When a pair of substitutional fluorine (replacing copper) and interstitial nitrogen atoms in cubic copper (space group Fm-3m) (cell with 108 lattice sites, defect–defect distance 3.46 Å, 1 bridging host atom, N 6-fold coordinated to Cu) is calculated with DFT (r2SCAN), the shortest nitrogen-copper distance is 1.89 Å.